Calculated properties

Zn4SeS3 in P-43m, Bi on Se's site, an ordered alloy / r2SCAN (remark: this charge state isn't settled) / minimum Bi–S interatomic distance in charge state +5: 2.56 angstrom / Bi displacement from the ideal lattice site, charge state +5: 1.81 angstrom / minimum Bi–Zn interatomic distance in charge state +2: 2.84 angstrom / Bi displacement from the ideal lattice site, charge state +2: 0.02 angstrom
triclinic ordered GeSe₀.₇₅S₀.₂₅ in P1̄, Bi_Ge center, ordered alloy, Wyckoff position 2i with 1 S and 2 Se neighbors at an average distance of 2.53 Å / r2SCAN+rVV10 / minimum Bi–S interatomic distance in charge state +1: 2.64 angstrom / Bi displacement from the ideal lattice site, charge state +1: 0.19 angstrom / minimum Bi–Se interatomic distance in charge state -1: 2.85 angstrom / Bi displacement from the ideal lattice site, charge state -1: 0.54 angstrom